Simulation summary

Crystal, Space group, Case, Theory, ¹³C isotropic hyperfine parameter a_iso [MHz], Anisotropic ¹³C HFC A_aniso (A∥ = A_iso + 2A_aniso) [MHz], Voronoi spin population of the atom [electrons]
4H-silicon carbide, "P6_3mc, hexagonal", "Ti-C pair (Ti_Si–C_i), 4H polytype, charge -1, spin 1/2, on the quasi-cubic site of Si, about Cs symmetry, nucleus: C with 1 C at 1.38 Å, 1 Si at 1.71 Å and 1 Ti at 1.91 Å, part of the defect and with the most spin", DD-PBE0 on HSE06 geometries, 37.4, 43.4, 0.460